Computed values

When an O atom (bonded to 1 In and 2 Ga; 2.67 Å from the defect) at an O vacancy holding two H (charge +2; as one H on metal and a hydroxyl; the missing O was bonded to 2 In and 1 Ga; nearest metals Ga at 1.9 Å, In at 2.3 Å, In at 2.4 Å, In at 3.4 Å and Ga at 3.5 Å) in amorphous In-Ga oxide (In:Ga = 1:2) is calculated with HSE06 on r2SCAN geometries (remark: such values missed their lab check; a learned potential made the glass; includes a lasting rearrangement of the glass), the electric quadrupole coupling constant C_Q of the O-17 nucleus is 5.78 MHz.

When an O atom (bonded to 2 In and 1 Ga at 1.79 to 2.17 Å) in non-crystalline In-Ga oxide of metal composition In:Ga = 1:1 (defect-free, melt-quenched sample 7) is calculated with HSE06 on r2SCAN geometries (remark: such values missed their lab check; a learned potential made the glass), the electric quadrupole coupling constant C_Q of the O-17 nucleus is 5.69 MHz.

We ran r²SCAN on an O atom (bonded to 1 In and 2 Ga; 2.97 Å from the defect) at an O vacancy with one H 2.5 Å away (charge -1; as H on metal; the missing O was bonded to 2 Ga and 1 Zn; the metals nearest to the vacant site are Ga at 1.4 Å, Zn at 1.6 Å, Ga at 2.9 Å, Ga at 3.4 Å and Zn at 3.4 Å) in amorphous indium gallium zinc oxide with an atomic ratio of In:Ga:Zn = 2:3:1 (remark: such values missed their lab check; a learned potential made the glass; metals trap two of the electrons, and in HSE06 such forms are almost never as stable as charge +1) and found that its electric quadrupole coupling constant C_Q of the O-17 nucleus is 5.36 MHz and its quadrupole asymmetry parameter η is 0.61.

When an O atom (bonded to 3 In and 1 Zn at 2.10 to 2.12 Å) in amorphous In-Zn oxide (In:Zn = 5:1) (defect-free, quenched sample 5) is calculated with r²SCAN (remark: such values missed their lab check; a learned potential made the glass), the electric quadrupole coupling constant C_Q of the O-17 nucleus is -1.93 MHz and the quadrupole asymmetry parameter η is 0.44.

When an O atom (bonded to 3 In and 1 Zn; 2.85 Å from the defect) at an O vacancy holding one H (charge +1; as H on metal; the missing O was bonded to 2 In, 1 Ga and 1 Zn; nearest metals In at 2.0 Å, In at 2.1 Å, Ga at 2.7 Å, Zn at 2.9 Å and Zn at 3.0 Å) in amorphous indium gallium zinc oxide with an atomic ratio of In:Ga:Zn = 3:2:1 is calculated with LAK on r2SCAN geometries (remark: such values missed their lab check; a learned potential made the glass), the electric quadrupole coupling constant C_Q of the O-17 nucleus is -2.66 MHz.

When an O atom (bonded to 4 Zn; 3.62 Å from the defect) at an O vacancy holding two H (charge 0; as two H on metals; the missing O was bonded to 4 Zn; nearest metals Zn at 1.9 Å, Zn at 1.9 Å, Zn at 2.3 Å, Zn at 2.4 Å and Zn at 3.1 Å) in non-crystalline In-Zn oxide of metal composition In:Zn = 1:5 is calculated with LAK on r2SCAN geometries (remark: such values missed their lab check; a learned potential made the glass; the sign means little, as η is near 1), the electric quadrupole coupling constant C_Q of the O-17 nucleus is -1.30 MHz.

When an O atom (bonded to 3 In; 2.53 Å from the defect) at an O vacancy holding two H (charge 0; as two H on metals; the missing O was bonded to 3 In and 1 Ga; nearest metals In at 2.1 Å, Ga at 2.2 Å, In at 2.3 Å, In at 2.4 Å and In at 3.3 Å) in amorphous In-Ga oxide (In:Ga = 3:1) is calculated with r²SCAN (remark: such values missed their lab check; a learned potential made the glass), the electric quadrupole coupling constant C_Q of the O-17 nucleus is 5.99 MHz and the quadrupole asymmetry parameter η is 0.31.

We ran r²SCAN on an O atom (bonded to 2 In and 2 Zn; 3.09 Å from the defect) at an O vacancy (charge 0; the missing O was bonded to 1 In and 3 Zn; nearest metals Zn at 1.5 Å, Zn at 1.7 Å, Zn at 1.8 Å, In at 2.8 Å and In at 2.9 Å) in amorphous In-Zn oxide (In:Zn = 1:2) (remark: such values missed their lab check; a learned potential made the glass) and found that its electric quadrupole coupling constant C_Q of the O-17 nucleus is -3.97 MHz and its quadrupole asymmetry parameter η is 0.16.

When an O atom (bonded to 4 In; 3.52 Å from the defect) at an O vacancy holding one H (charge -1; as H on metal; the missing O was bonded to 4 In; nearest metals In at 1.8 Å, In at 1.9 Å, In at 2.1 Å, In at 2.8 Å and Ga at 3.7 Å) in amorphous indium gallium zinc oxide with an atomic ratio of In:Ga:Zn = 5:1:3 is calculated with r²SCAN (remark: such values missed their lab check; a learned potential made the glass; it may ionize in a larger cell; metals trap two of the electrons, and in HSE06 such forms are almost never as stable as charge +1), the electric quadrupole coupling constant C_Q of the O-17 nucleus is -3.44 MHz and the quadrupole asymmetry parameter η is 0.75.

We ran r²SCAN on an O atom (bonded to 3 In; 3.55 Å from the defect) at an O vacancy (charge +2; the missing O was bonded to 3 In and 1 Ga; nearest metals In at 2.3 Å, Ga at 2.4 Å, In at 2.5 Å, In at 3.2 Å and Ga at 3.5 Å) in amorphous In-Ga oxide (In:Ga = 2:1) (remark: such values missed their lab check; a learned potential made the glass) and found that its electric quadrupole coupling constant C_Q of the O-17 nucleus is 5.48 MHz and its quadrupole asymmetry parameter η is 0.60.

When an O atom (bonded to 3 Ga; 3.94 Å from the defect) at interstitial H (charge -1; as a hydroxyl; nearest metals Zn at 2.5 Å, Ga at 2.5 Å, Zn at 2.6 Å, Ga at 2.8 Å and Ga at 3.0 Å) in non-crystalline Ga-Zn oxide of metal composition Ga:Zn = 5:1 is calculated with r²SCAN (remark: such values missed their lab check; a learned potential made the glass; metals trap two of the electrons), the electric quadrupole coupling constant C_Q of the O-17 nucleus is 6.32 MHz and the quadrupole asymmetry parameter η is 0.33.

We ran HSE06 on r2SCAN geometries on an O atom (bonded to 1 In and 2 Ga; 3.39 Å from the defect) (the lower in coupling of 2 such) at interstitial H (charge -1; as a hydroxyl; nearest metals Ga at 2.6 Å, Ga at 2.6 Å, Ga at 2.7 Å, Ga at 2.8 Å and Ga at 3.0 Å) in non-crystalline In-Ga oxide of metal composition In:Ga = 1:5 (remark: such values missed their lab check; a learned potential made the glass; metals trap two of the electrons, and in HSE06 such forms are almost never as stable as charge +1; includes a lasting rearrangement of the glass) and found that its electric quadrupole coupling constant C_Q of the O-17 nucleus is 4.40 MHz.